Simulation summary

* hydroxylated (10-10) surface of wurtzite ZnO (3.0 terminal OH/nm², 3.0 bridging OH/nm², 3.0 H2O/nm²), band of the symmetric O-H stretch of hydrogen-bonded OH2 bonded to Zn (4 modes per cell), 1.3 nm² cell: r2SCAN+rVV10 (remark: such values missed their lab check in r2SCAN+rVV10) ν̃_harm of the band's lowest-wavenumber component 3031 cm-1, ν̃_harm of the band's highest-wavenumber component 3046 cm-1
* p(2×2) buckled-dimer reconstruction of clean Si(100), band of the rock of CH3 bonded to N (mixed with the rock of CH3 bonded to C; the lower in wavenumber of 2 such; 7 modes per cell) at the reacting site after the step Hf(NEtMe)4 → Hf(NEtMe)3* + NEtMe*, 1.2 nm² cell: r2SCAN+rVV10 (remark: the product may have lower forms) ν̃_harm of the band's lowest-wavenumber component 1090 cm-1, ν̃_harm of the band's highest-wavenumber component 1139 cm-1